Computed values

[DFT-r2SCAN] orthorhombic Li4Gd3Pb4 (Immm): cell volume per atom = 23.6 Å3/atom